First-principles data

W at the Σ9 (114)[1-10] symmetric tilt grain boundary in fcc Ir, 0.8 solute atoms per nm² by r²SCAN (remark: this method missed its lab check; a lower structure may exist) → min. E_seg, E(most stable segregation site) − E(most stable site in bulk Ir) -0.36 eV